First-principles data

| Formula | Symmetry | Case | Theory | Remark | Strain energy per atom [meV per atom] | Average in-plane stress (tensile positive) [GPa] |
|---|---|---|---|---|---|---|
| NbWGe2Si2 | C2/m | +0.8% biaxial strain in the (001) plane | PET-MAD-S 1.6 (machine-learned potential) | - | 2.240 | 2.994 |
| Mn5Fe | Cm | +0.8% biaxial strain in the (100) plane | PET-OMat-S (machine-learned potential) | - | 1.396 | 2.616 |
| Pd9NiAg2 | P4/mmm | (001) biaxial strain, ε = -3% | DFT-r2SCAN | doubtful | 14.68 | -5.574 |
| luzonite Cu3AsS4 | - | (100) plane strained biaxially by +2.4%, remaining dimensions unchanged | PET-OMAD-S (machine-learned potential) | - | 10.48 | 3.732 |